cubic chromium mononitride | DFT-LDA (remark: not the ground state) | ρ 6.886 g cm⁻³ | average nearest-neighbour interatomic distance 1.996 Å | unit cell dimension a 3.993 Å | mean distance between the chromium site and the 6 closest atoms 1.996 Å; vs experiment: density = 6.14 g/cm³ (fcc), a = 4.14 Å (fcc metal lattice, 298 K)
NbVN₂ (niobium vanadium nitride) in P4/mmm, #123 | GGA-PBEsol | ρ 7.418 g cm⁻³ | average nearest-neighbour interatomic distance 2.119 Å | unit cell dimension a 3.013 Å | unit cell dimension c 4.238 Å | mean distance between the niobium site and the 6 closest atoms 2.127 Å
B₃Sb₂As in Imm2, #44 | r2SCAN meta-GGA | ρ 5.849 g cm⁻³ | average nearest-neighbour interatomic distance 2.143 Å | unit cell dimension a 3.606 Å | lattice parameter b 10.82 Å | unit cell dimension c 5.107 Å | mean distance between the antimony site and the 4 closest atoms 2.264 Å
KLaInTaO₆ in P4mm, #99 | GGA-PBE | ρ 6.699 g cm⁻³ | average nearest-neighbour interatomic distance 2.165 Å | unit cell dimension a 4.064 Å | unit cell dimension c 8.550 Å | mean distance between the indium site and the 6 closest atoms 2.182 Å
InAl2Sb3 in Imm2 | GGA-PBE | ρ 4.637 g cm⁻³ | average nearest-neighbour interatomic distance 2.714 Å | unit cell dimension a 4.482 Å | lattice parameter b 13.44 Å | unit cell dimension c 6.347 Å | mean distance between the aluminum site and the 4 closest atoms 2.699 Å
TaNbC2 in P3m1 | GGA-PBE | ρ 9.352 g cm⁻³ | average nearest-neighbour interatomic distance 2.148 Å | unit cell dimension a 3.720 Å | unit cell dimension c 13.24 Å
AuIn₂Sn₂ intermetallic in I4/mmm, #139 | GGA-PBEsol | ρ 9.195 g cm⁻³ | average nearest-neighbour interatomic distance 3.111 Å | unit cell dimension a 3.292 Å | unit cell dimension c 22.12 Å | mean distance between the gold site and the 12 closest atoms 3.091 Å
Na₂PbSiO₄ in Pmmm, #47 | PBE+D3(BJ) | ρ 6.157 g cm⁻³ | average nearest-neighbour interatomic distance 2.070 Å | unit cell dimension a 2.841 Å | lattice parameter b 4.358 Å | unit cell dimension c 7.521 Å | mean distance between the sodium site and the 4 closest atoms 2.259 Å
FePtB (iron platinum boride) in Ima2, #46 | GGA-PBEsol | ρ 13.73 g cm⁻³ | average nearest-neighbour interatomic distance 2.213 Å | unit cell dimension a 4.589 Å | lattice parameter b 5.279 Å | unit cell dimension c 5.227 Å | mean distance between the platinum site and the 15 closest atoms 2.631 Å
B20 CoSi in P213, -1% biaxial strain in the (001) plane | GGA-PBEsol | ρ 6.933 g cm⁻³ | average nearest-neighbour interatomic distance 2.290 Å | minimum first-shell coordination distance d_min of Co 2.290 Å | distance from Co to its farthest first-shell neighbor 2.704 Å | ε_⊥ (normal to the (001) plane) 0.815 %; vs experiment: unstrained CoSi (P213): density = 6.58 g/cm³
InSn intermetallic in Pm3̄m, #221 | GGA-PBEsol | ρ 7.484 g cm⁻³ | average nearest-neighbour interatomic distance 3.229 Å | unit cell dimension a 3.728 Å | d_min(Sn–any atom) 3.229 Å
ordered Hg₀.₂Zn₀.₈S in R3m, #160 | GGA-PBE | ρ 4.824 g cm⁻³ | average nearest-neighbour interatomic distance 2.375 Å | unit cell dimension a 3.912 Å | unit cell dimension c 48.50 Å | mean distance between the mercury site and the 4 closest atoms 2.541 Å